hcp Ru Σ7 (21-30)[0001] symmetrical tilt grain boundary with Cr impurity, one solute atom per 0.61 nm² | r2SCAN (remark: not checked against measurements; the host has moments that may be an artifact) | FS segregation energy with the solute in its most stable site on either fracture surface, substitutional site in bulk Ru as zero (negative = bound): -0.61 eV
zinc at the coincidence interface joining Ru(0001) to β-Si3N4(0001), one solute atom per 1.58 nm², matched at 25:3 surface cells, rotated by 30°, Si3N4 strained by 2.6% and 2.6% | r2SCAN (remark: not checked against measurements; an idealized interface, with no sites tried inside the Si3N4) | free-surface segregation energy of a solute from a substitutional site in bulk Ru to the Ru fracture surface (negative if bound): -1.47 eV
Zn at the Ru/TiN coincidence phase boundary, (0001) plane of Ru against the Ti-terminated (111) plane of TiN, one solute atom per 1.01 nm², matched at 16:13 surface cells, rotated by 13.9°, TiN strained by 0.3% and 0.3% | r2SCAN (remark: not checked against measurements; an idealized interface, with no sites tried inside the TiN; the conductor would break within itself first) | free-surface segregation energy of a solute from a substitutional site in bulk Ru to the Ru fracture surface (negative if bound): -1.26 eV
Cl at the coincidence-site interface formed by Ru(0001) and 3C-SiC(111) with Si termination, one solute atom per 0.76 nm², matched at 4:3 surface cells, rotated by 30°, SiC strained by 1.4% and 1.4% | r2SCAN (remark: not checked against measurements; an idealized interface, with no sites tried inside the SiC) | free-surface segregation energy of a solute from a substitutional site in bulk Ru to the Ru fracture surface (negative if bound): -6.35 eV